Within HSE06, Hf$_{6}$CN (space group P$\bar{3}$1c, #163) is found to have a ΔE$_{f}$ of -0.74 eV/atom.

A neutral As vacancy (site 6 of 6) in Al7PAs6 (space group R3m) (42-atom cell, from the pure elements) was studied in r2SCAN, where its formation energy E$_{f}$ equals 4.55 eV.

NaCdSbS$_{3}$ (space group C2/c, #15) was studied in HSE06, where its mean atomic volume equals 24.0 Å^3/atom.

Within HISS, Al substituting for V in wolframite-type InVO4 (space group P2/c) (1 in 4) (remark: doubtful) is found to have a calculated largest gap near E$_{F}$ of 3.010 eV.